| formula | symmetry | case | theory | remark | result |
|---|---|---|---|---|---|
| Pb3 S4 Sn1 | #123 | +2.4% equibiaxial strain in (110) | PBE0 | - | calculated direct band gap 0.995 eV |
| Sr3HfZr2O9 | P4/mmm | -1% uniaxial strain along [001] | DFT-PBEsol | - | V/N 13.9 A^3/atom |
| aluminum chloride (AlCl3) | - | 2D form, under an in-plane biaxial strain of +1% | DFT-r2SCAN | - | harmonic mean of the directional hole effective masses 2.000 mₑ; strain energy 1.036 meV atom⁻¹; average in-plane stress (tensile positive) 0.579 N/m |
| B4N3P | P-6m2 | - | PET-OMat-S+D3(BJ) (machine-learned potential) | - | lowest zone-center optical phonon frequency (negative if imaginary) -476.0 cm-1 |
| Al1 In2 N3 | #164 | at a pressure of 8 GPa | HSE06@PBE | - | calculated direct band gap 2.288 eV |
| ordered Cd0.5Zn0.5S0.5Se0.5 | #156 | ε = +3.6% along [0001], all other strain components zero | LAK | - | harmonic mean of the directional hole effective masses 0.419 mₑ |
| Al1 C6 Ta8 Ti1 | #187 | uniaxially strained by -3% along [11-20] | DFT-PBE | - | V/N 12.9 A^3/atom |
| cadmium chloride (CdCl2) | - | 2D form, under an in-plane biaxial strain of +1% | PW91 | - | E_vac − E_CBM 4.28 eV |
| MnVAs2 | P-3m1 | - | SevenNet-0 (machine-learned potential) | - | lowest zone-center optical phonon frequency (negative if imaginary) 108.9 cm-1 |
| Cd2 Te3 Zn1 | #9 | - | PBE+D3 | doubtful: it includes the strain energy of another functional's geometry | E − E(Imm2 ordering) -1.428 meV atom⁻¹ |
| omega-tungsten diboride | - | - | DFT-r2SCAN | - | mean density of states in a window of roughly ±0.4 eV centred on EF 0.258 states/eV per atom |
| ordered Mg0.5Zn0.5O | #8 | uniaxially strained by +1.5% along [010] | DFT-PBE | - | V/N 12.3 A^3/atom |